Calculated properties

[OFR2] Ti3HfAl2C2 (P3m1): mean atomic volume = 14.4 Å³/atom
[r2SCAN+rVV10] SnGe2Sb2Te6 (R3m), external pressure of 2 GPa: mean atomic volume = 29.0 Å³/atom